Calculated properties

Crystal; Symmetry; System; Method; Remark; Result
Hf(NMe2)4 adsorbed on fluorinated rutile GeO2(110), with 5.6 terminal F and 5.6 bridging F per nm²; -; coverage 0.93 per nm², intact; RPBE-D3//r2SCAN+rVV10; "not checked against measurements; the gap nearly closes, so it's sensitive to the cell and method; a lower structure may have been missed; depends on the slab's thickness"; adsorption energy, negative when adsorption is favourable -1.82 eV
CH3CHOH adsorbed on Ru(0001) precovered with 0.6 cymene per nm²; -; 1.59 nm² cell, cymene: p-cymene; rev-vdW-DF2; -; "smallest bond length between C of the adsorbate and Ru of the surface 2.14 Å; smallest bond length between O of the adsorbate and Ru of the surface 2.25 Å; maximum C-H bond length within the adsorbate 1.11 Å; adsorbate C–C bond length 1.51 Å; internal C-O bond length of the adsorbate 1.49 Å; internal O-H bond length of the adsorbate 0.99 Å"
Cu; Fm-3m, No. 225; (111) cleavage through a layer of interstitial H, Γ_H = 2.01 nm⁻² (1 per 9 primitive 2D cells), cell charge q = 0, cleaved between atomic planes spaced by 2.06 Å; RPBE on rescaled r2SCAN geometries; not checked against measurements; Griffith work of fracture after relaxation (both fracture surfaces together) 2.03 J/m^2
GaN; -; indium-beryllium pair (In_{Ga}–Be_{Ga}), charge -1, atom: Be with 4 N at 1.78 to 1.85 Å, part of the defect; r2SCAN ΔSCF; "such values missed their lab check, which had only other elements; functionals differ on Be's initial-state shifts"; "Be 1s BE shift due to initial-state effects, relative to the Be-on-Ga defect at q = -1 -0.09 eV; final-state contribution to the Be 1s core-level shift relative to Be on the Ga site in charge state -1 0.01 eV"